Simulation summary

Within r2SCAN+rVV10, the etch step (*Si)SiI3 → *SiI + SiI2(g) (SiI2 leaving) on Si(111), with one H on each top Si atom (1.15 nm² cell) is found to have a length of the newly formed Si–I bond in the product of 2.48 Å.